Simulation summary

| Compound | Space group | Case | Method | Remark | Result |
|---|---|---|---|---|---|
| rhombohedral IrKSe<sub>2</sub> | R-3m, no. 166 | in the unit cell of KIrS<sub>2</sub> | DFT-r2SCAN | - | Debye temperature from elastic constants 293.6 K |
| tetragonal SnCo<sub>2</sub>Pt<sub>5</sub> | I4/mmm, no. 139 | - | DFT-PBEsol | - | V/N 14.5 Å³ per atom |
| monoclinic Fe<sub>2</sub>Sr<sub>2</sub>NaN<sub>3</sub> | Cc, no. 9 | - | DFT-PBEsol | - | V/N 15.6 Å³ per atom |
| PbCd3S4 | Pm | - | LC-ωPBE | - | computed minimum vertical band gap 7.181 eV |
| monoclinic WTaS<sub>5</sub> | C2/c, no. 15 | pressurized to 1.5 GPa | PET-OMat-S (machine-learned potential) | - | V/N 21.5 Å³ per atom |
| Fe2CoAl2Ga2 | Fmmm | -4.5% biaxial strain in the (001) plane | PET-OMAD-S (machine-learned potential) | - | E<sub>strain</sub> 69.07 meV atom⁻¹; mean in-plane stress σ<sub>∥</sub> (positive = tensile) -21.12 GPa |
| orthorhombic MgSnPbTe<sub>3</sub> | Imm2, no. 44 | - | DFT (LDA) | doubtful: it includes the strain energy of another functional's geometry | formation energy from the elements -0.45 eV per atom |
| tetragonal FeAgP | P4/nmm, no. 129 | pressurized to 1.5 GPa | PBEsol+DMFT | - | largest long-lived d-shell local moment in the paramagnetic state 0.117 Bohr magnetons; maximum equal-time d-shell moment 1.668 Bohr magnetons; mass enhancement factor 1.294 |
| Ni5Ag2Sn | I4/mmm | - | vdW-DF-cx | - | near-Fermi-level density of states (DOS, window half-width ≈ 0.2 eV) 0.990 states/eV per atom |
| Tl4MnSnF12 | R-3m | -0.5% biaxial strain in the (0001) plane | DFT-r2SCAN | - | unit-cell edge length a 6.020 angstrom; unit-cell parameter c 29.77 angstrom; calculated density 6.501 g/cc; average nearest-neighbor distance ⟨d<sub>NN</sub>⟩ 2.143 angstrom; min. Tl–1NN distance 2.989 angstrom; d<sub>max</sub> from Tl to its first coordination shell 3.097 angstrom |
| orthorhombic PbCo<sub>2</sub>La<sub>2</sub>Ge<sub>3</sub>Si<sub>2</sub> | Ima2, no. 46 | - | DFT (LDA) | - | near-Fermi-level density of states (DOS, window half-width ≈ 0.4 eV) 0.387 states/eV per atom |
| Sc4Ag2MgAl | R-3m | +2.25% uniaxial strain along [11-20] | BLYP | - | near-Fermi-level density of states (DOS, window half-width ≈ 0.2 eV) 1.153 states/eV per atom |
| triclinic C<sub>6</sub>F<sub>8</sub>O<sub>4</sub> | P-1, no. 2 | uniaxially strained by -1.5% along [100] | rVV10 | doubtful | CBM effective mass 4.86 m0 |
| monoclinic Ti<sub>3</sub>Cu<sub>2</sub>O<sub>8</sub> | C2/m, no. 12 | - | DFT-HSE06 | - | total magnetic moment per atom 0.15 μB/atom |
| CdAlPS | R3m | - | DFT-HSE06 | - | computed band gap 2.83 eV |
| rhombohedral Sn<sub>2</sub>Se<sub>3</sub> | R-3m, no. 166 | in the unit cell of Sn<sub>2</sub>Te<sub>3</sub> | DFT-HSE06 | doubtful | near-Fermi-level density of states (DOS, window half-width ≈ 0.2 eV) 0.102 states/eV per atom |